DFT results

With r²SCAN, we obtain for ScRuIrSn in F-43m a 450 nm reflectance of 43 %, a 550 nm reflectance of 47 %, a 633 nm reflectance of 53 % and a 650 nm reflectance of 53 %.